L12 TiAl3 (space group Pm-3m)
functional: r²SCAN
phonon-limited resistivity at 300 K along the best direction in r2SCAN: 10.83 μΩ cm
thermal conductivity of the electrons at 300 K: 68 W/(m K)

Au2SrRbSb2 (space group P-6m2, #187)
functional: r²SCAN
phonon-limited resistivity at 300 K along the best direction in r2SCAN: 20.11 μΩ cm
ratio of the highest to the lowest resistivity by direction in r2SCAN: 32.68
phonon-limited resistivity at 77 K by Ziman's formula in r2SCAN: 6.46 μΩ cm
rise of the phonon-limited resistivity with temperature at 300 K in r2SCAN: 0.34 % per K
Drude lifetime of the electrons at 300 K in r2SCAN: 13.3 fs
plasma energy in r2SCAN: 3.52 eV

RuB (space group P-6m2, #187)
functional: r²SCAN
phonon-limited resistivity at 300 K along the best direction in r2SCAN: 4.98 μΩ cm
ratio of the highest to the lowest resistivity by direction in r2SCAN: 3.69
phonon-limited resistivity at 77 K by Ziman's formula in r2SCAN: 0.42 μΩ cm
rise of the phonon-limited resistivity with temperature at 300 K: 0.44 % per K
Drude lifetime of the electrons at 300 K in r2SCAN: 20.8 fs
plasma energy in r2SCAN: 5.98 eV

Ti3TcH4 (space group P4/mmm)
functional: r²SCAN
phonon-limited resistivity at 300 K along the best direction in r2SCAN: 14.28 μΩ cm
ratio of the highest to the lowest resistivity by direction in r2SCAN: 1.1
phonon-limited resistivity at 77 K by Ziman's formula in r2SCAN: 1.27 μΩ cm
rise of the phonon-limited resistivity with temperature at 300 K in r2SCAN: 0.42 % per K
Drude lifetime of the electrons at 300 K in r2SCAN: 29.5 fs
plasma energy in r2SCAN: 3.36 eV

MoNbGe4 (space group P4/mmm, #123)
functional: r²SCAN
phonon-limited resistivity at 300 K along the best direction in r2SCAN: 17.51 μΩ cm
ratio of the highest to the lowest resistivity by direction in r2SCAN: 3.37
phonon-limited resistivity at 77 K by Ziman's formula in r2SCAN: 2.78 μΩ cm
rise of the phonon-limited resistivity with temperature at 300 K in r2SCAN: 0.375 % per K
Drude lifetime of the electrons at 300 K in r2SCAN: 16.5 fs
plasma energy in r2SCAN: 3.60 eV

NiSrAsH2 (space group P-6m2, #187)
functional: r²SCAN
phonon-limited resistivity at 300 K along the best direction in r2SCAN: 19.52 μΩ cm
ratio of the highest to the lowest resistivity by direction in r2SCAN: 1.26
phonon-limited resistivity at 77 K by Ziman's formula in r2SCAN: 3.11 μΩ cm
rise of the phonon-limited resistivity with temperature at 300 K: 0.41 % per K
Drude lifetime of the electrons at 300 K in r2SCAN: 13.2 fs
plasma energy in r2SCAN: 4.20 eV

BaIr2Ge2 (space group I4/mmm)
functional: r²SCAN
phonon-limited resistivity at 300 K along the best direction in r2SCAN: 14.58 μΩ cm
ratio of the highest to the lowest resistivity by direction in r2SCAN: 2.41
phonon-limited resistivity at 77 K by Ziman's formula in r2SCAN: 4.61 μΩ cm
rise of the phonon-limited resistivity with temperature at 300 K in r2SCAN: 0.351 % per K
Drude lifetime of the electrons at 300 K in r2SCAN: 21.7 fs
plasma energy in r2SCAN: 3.07 eV

RhIrP (space group F-43m)
functional: r²SCAN
phonon-limited resistivity at 300 K along the best direction in r2SCAN: 3.71 μΩ cm
ratio of the highest to the lowest resistivity by direction in r2SCAN: 1
phonon-limited resistivity at 77 K by Ziman's formula in r2SCAN: 0.53 μΩ cm
rise of the phonon-limited resistivity with temperature at 300 K in r2SCAN: 0.38 % per K
Drude lifetime of the electrons at 300 K in r2SCAN: 24.1 fs
plasma energy in r2SCAN: 7.41 eV